According to HSE, substrate-free 1L 2H-WSe₂ containing an intralayer Mn interstitial (remark: the same atoms are lower as another defect; a hybrid suits the metal reservoir poorly; not checked against measurements) has a q = 0 formation energy w.r.t. α-Mn of 3.87 eV.
At the HSE level, Sn_W+V_S defect complex in free-standing 2H-WS₂ single layer (remark: a lower bound, as the guest's own compounds aren't counted; not checked against measurements) shows a formation energy of the neutral defect (W-rich, Sn from α-Sn) of 6.15 eV and a formation energy of the neutral defect (S-rich, Sn from α-Sn) of 4.78 eV.
At the r2SCAN+rVV10 level, W on Mo's site in free-standing monolayer 2H-MoS2 (remark: a lower bound, as the guest's own compounds aren't counted; not checked against measurements) shows a formation energy of the neutral defect, Mo-rich, relative to body-centred cubic W of 0.21 eV and a formation energy of the neutral defect, S-rich, relative to body-centred cubic W of -2.57 eV.
At the rev-vdW-DF2 level, Mo-substitutional Nb in freestanding ML 2H-MoSe₂ (remark: a lower bound, as the guest's own compounds aren't counted; not checked against measurements) shows a formation energy of the neutral defect, Mo-rich, relative to body-centred cubic Nb of -0.37 eV and a formation energy of the neutral defect, Se-rich, relative to body-centred cubic Nb of -2.21 eV.
At the rev-vdW-DF2 level, neighbouring Sb_B + V_N pair in unsupported monolayer h-BN (remark: depends on the cell's size; not checked against measurements) shows a formation energy when neutral (from solid Sb, α-B and N2 gas) of 8.77 eV.